According to DFT (r2SCAN), CaGa2Si2 (space group P-3m1) has an unscreened Drude plasma energy of 2.76 eV, a lowest bare plasma energy over all polarisations of 2.32 eV, an energy of the lowest plasmon mode of 0.76 eV, a width Δ(ħω) of the transparency band above the plasmon of 0.00 eV, a solar absorptance at zero transmittance of 53 % and a visible transmittance T<sub>vis</sub> at a film thickness of 10 nm of 22 %.